First-principles data

Within r²SCAN, Y₆C₂O₂N (P3̄m1) is found to have a density of 5.39 g/cm³, an energy above competing phases of 31 meV/atom, a cohesive energy of 6.35 eV/atom and a states at Fermi level of 0.22 per eV per atom.
Within r2SCAN+rVV10, Ca₄SbBr₅ (P2/m) is found to have a density of 3.54 g/cm³, an energy above competing phases of 31 meV/atom and a cohesive energy of 3.92 eV/atom.
Ta₂W₂FeB₄ (C2/m) was studied in r²SCAN, where its density equals 14.22 g/cm³, its energy above competing phases equals 22 meV/atom, its cohesive energy equals 7.39 eV/atom and its states at Fermi level equals 0.27 per eV per atom.
Within r²SCAN, Ti₂Ta₂O₉ (Cmcm) is found to have a density of 5.97 g/cm³ and a cohesive energy of 7.07 eV/atom.
Mg₂PtH (I4/mcm) was studied in r²SCAN, where its density equals 7.15 g/cm³, its energy above competing phases equals 68 meV/atom, its cohesive energy equals 3.40 eV/atom and its states at Fermi level equals 0.23 per eV per atom.
BaAlON (Pbca) was studied in r2SCAN+rVV10, where its density equals 5.31 g/cm³, its energy above competing phases equals 110 meV/atom and its cohesive energy equals 5.55 eV/atom.
In₂B₃Se₃ (P1̄) was studied in r²SCAN, where its density equals 2.83 g/cm³, its energy above competing phases equals 75 meV/atom and its cohesive energy equals 4.23 eV/atom.
Within r²SCAN, Cs₂ZnPb (Cmcm) is found to have a density of 4.93 g/cm³, an energy above competing phases of -11 meV/atom and a cohesive energy of 1.64 eV/atom.
Gd₂Ir₃Zn (R3̄m) was studied in r²SCAN, where its density equals 14.72 g/cm³, its energy above competing phases equals 21 meV/atom and its states at Fermi level equals 0.62 per eV per atom.
Mn₂SbTe (P6̄m2) was studied in r²SCAN, where its density equals 6.37 g/cm³, its energy above competing phases equals 108 meV/atom, its cohesive energy equals 3.13 eV/atom and its states at Fermi level equals 0.32 per eV per atom.
PtVB₅P₆O₂₆ (P2) was studied in r²SCAN, where its density equals 3.35 g/cm³, its energy above competing phases equals 49 meV/atom and its cohesive energy equals 5.80 eV/atom.
Within r²SCAN, PdPtP₄ (P2₁/c) is found to have a density of 7.50 g/cm³, an energy above competing phases of 31 meV/atom and a cohesive energy of 4.50 eV/atom.
Sr₃PbS₄ (I4/mmm) was studied in r2SCAN+rVV10, where its density equals 4.60 g/cm³, its energy above competing phases equals 1 meV/atom and its cohesive energy equals 4.69 eV/atom.
NaNbO₃ (Pc) was studied in r²SCAN, where its density equals 4.57 g/cm³, its energy above competing phases equals -50 meV/atom and its cohesive energy equals 5.95 eV/atom. Measurements on NaNbO3 (natroniobite) find a density of 4.4 g/cm³ (natural mineral, specific gravity).
Within r2SCAN+D4, As2Te2S (R-3m) is found to have a density of 5.63 g/cm³ and an energy above competing phases of 35 meV/atom.
K₂LiAsO₄ (P2₁/c) was studied in GGA-PBEsol, where its density equals 2.93 g/cm³.
BaPtSb (P-6m2) was studied in r2SCAN+rVV10, where its density equals 8.55 g/cm³, its energy above competing phases equals -53 meV/atom, its cohesive energy equals 4.76 eV/atom and its states at Fermi level equals 0.61 per eV per atom.
Within r²SCAN, LaTe₃ (Cmcm) is found to have a density of 6.49 g/cm³, an energy above competing phases of -12 meV/atom, a cohesive energy of 3.92 eV/atom and a states at Fermi level of 0.19 per eV per atom. When LaTe3 (Cmcm) is measured, the density is 6.88 g/cm³ (orthorhombic (pseudotetragonal)).
NaB₃Se₅ (Pna2₁) was studied in r²SCAN, where its density equals 3.65 g/cm³, its energy above competing phases equals 56 meV/atom and its cohesive energy equals 3.97 eV/atom.
WMo₇O₂₄ (P1) was studied in r2SCAN+U, where its density equals 4.82 g/cm³ and its energy above competing phases equals 2 meV/atom.
Within r²SCAN, BePdSe₂ (P4̄m2) is found to have a density of 5.82 g/cm³, an energy above competing phases of 29 meV/atom and a cohesive energy of 3.87 eV/atom.
HfZrN₂ (R3̄m) was studied in r²SCAN, where its density equals 10.45 g/cm³, its energy above competing phases equals 49 meV/atom, its cohesive energy equals 7.35 eV/atom and its states at Fermi level equals 0.31 per eV per atom.
GeSeS (Pmmn) was studied in rev-vdW-DF2, where its density equals 4.24 g/cm³ and its energy above competing phases equals 33 meV/atom. Experimentally, GeSeS (α) has a density of 4 g/cm³.
Fr₂CsH₃ (P3̄m1) was studied in r²SCAN, where its density equals 4.77 g/cm³ and its energy above competing phases equals 0 meV/atom.
Within r²SCAN, MoRu₃BeSi₂ (Pnma) is found to have a density of 8.78 g/cm³, a cohesive energy of 5.80 eV/atom and a states at Fermi level of 0.523 per eV per atom.
ZnIn₃AsSe₄ (P1) was studied in r2SCAN+rVV10, where its density equals 5.42 g/cm³, its energy above competing phases equals 6 meV/atom and its cohesive energy equals 3.26 eV/atom.
Ca₃SiO₄Br₂ (P1̄) was studied in r2SCAN+rVV10, where its density equals 3.52 g/cm³, its energy above competing phases equals 15 meV/atom and its cohesive energy equals 5.63 eV/atom.
(SF₃)(BF₄) (Pnma) was studied in r²SCAN, where its density equals 2.44 g/cm³, its energy above competing phases equals -33 meV/atom and its cohesive energy equals 4.02 eV/atom.
AlVO4 (P-1) was studied in r²SCAN, where its density equals 4.25 g/cm³, its energy above competing phases equals 58 meV/atom and its cohesive energy equals 6.07 eV/atom.
Within r²SCAN, Cu5S2Cl3 (C2) is found to have a density of 4.31 g/cm³, an energy above competing phases of 14 meV/atom, a cohesive energy of 3.41 eV/atom and a states at Fermi level of 0.65 per eV per atom.
MgIn4ON4 (Cmc21) was studied in r2SCAN+rVV10, where its density equals 6.22 g/cm³, its energy above competing phases equals 100 meV/atom and its cohesive energy equals 4.07 eV/atom.
CaBiSiS₄ (P4/nnc) was studied in r²SCAN, where its density equals 3.34 g/cm³, its energy above competing phases equals 166 meV/atom and its cohesive energy equals 3.96 eV/atom.